Calculated properties

With r2SCAN, we obtain for KLiPdF₆ (P312) a Bader volume averaged over K sites of 20.1 Å^3, a Bader volume averaged over Li sites of 3.0 Å^3, a Bader volume averaged over Pd sites of 10.4 Å^3 and a Bader volume averaged over F sites of 15.5 Å^3.
Calculations on Ca₂Pd₃ZnSi₄ (P-4m2) with r2SCAN yield a volume-normalised absorption cross-section of a small spherical particle in water over 400–700 nm of 31 μm²/μm³ and a volume-normalised absorption cross-section of a small spherical particle in water over 700–1350 nm of 4.8 μm²/μm³.
Calculations on C₇H₆N₄S (P-1) with r2SCAN+rVV10 yield a computed minimum direct band gap of 2.17 eV.
Calculations on AcSF (P4/nmm) with r2SCAN yield a volume per atom of 21.1 A^3/atom.
With r2SCAN+U+rVV10, we obtain for CsSrMnI₆ (P1) an electron effective mass along [100] of 8.6 m_0.
Calculations on Hf₂NiAl₃ (R-3m) with r2SCAN yield a computed band gap in the presence of spin-orbit coupling of 0.00 eV.
With r2SCAN, we obtain for Ti₂CoIr₂AgAl₂ (P-4m2) a magnetization M of 0.00 μB per atom.
With r2SCAN, we obtain for the 193Ir Mössbauer spectrum of FeIr5 (P4/mmm) a mean IS (vs. metallic Ir) of 0.14 mm/s.
Calculations on SrCoRhO₆ (P1) with r2SCAN+U yield an energy above the ground-state hull of 84 meV/atom and a density ρ of 4.90 g/cm³.
With r2SCAN, we obtain for Pd2Ag3Au2 (C2/m) a B0 of 139 GPa.
Calculations on Sc₂WO₆ (P4₂/mnm) with r2SCAN yield a band-gap shift per unit pressure of 13.8 meV/GPa, a computed bandgap volume deformation potential αV of -2.76 eV, a computed slope of the minimum direct gap vs. ln(V/V0) of -3.07 eV and a bulk modulus under hydrostatic loading of 200 GPa.
Calculations on CaNi4Cu8 (I4/mmm) with r2SCAN yield an imaginary part of the interband dielectric function at 3 eV of 12 and an imaginary part of the interband dielectric function at 5 eV of 5.9.